tetragonal Al2Cu (I4/mcm, #140), C16 structure, in shear on (110) along [001], other stresses relaxed / DFT-r2SCAN (remark: past the first instability in r2SCAN) / strain normal to the plane (at 24.5% shear strain) 4.9 %
tetragonal Sn (I41/amd, #141), white-tin-type structure, in shear on (010) along [100], other stresses relaxed / DFT-r2SCAN / strain normal to the plane (at 1.4% shear strain) 0.0 % / strain normal to the plane (at 3.5% shear strain) 0.1 % / strain normal to the plane (at 7% shear strain) 0.5 % / strain normal to the plane (at 10.5% shear strain) 0.9 % / strain normal to the plane (at 12.2% shear strain) 1.2 % / strain normal to the plane (at 14% shear strain) 1.4 %
tetragonal O2Si (P41212, #92), α-cristobalite structure, in shear on (011) along [100], other stresses relaxed / DFT-r2SCAN (remark: past the first instability in r2SCAN) / strain normal to the plane (at 49% shear strain) -9.6 % / strain normal to the plane (at 50.7% shear strain) -10.1 % / strain normal to the plane (at 52.5% shear strain) -10.5 % / strain normal to the plane (at 56% shear strain) -11.7 %
cubic NZr (Fm-3m, #225), in shear on (110) along [001], other stresses relaxed / DFT-r2SCAN / strain normal to the plane (at 1.4% shear strain) 0.0 % / strain normal to the plane (at 3.5% shear strain) 0.0 % / strain normal to the plane (at 7% shear strain) -0.1 % / strain normal to the plane (at 10.5% shear strain) -0.1 % / strain normal to the plane (at 14% shear strain) -0.1 % / strain normal to the plane (at 17.5% shear strain) -0.3 %